DFT results

Compound, experiment, Functional, Calculated bandgap energy [eV]
MnP-type GeRh, "band gap 0 eV (B31 (MnP type), a metal, no gap)", r2SCAN, 0.00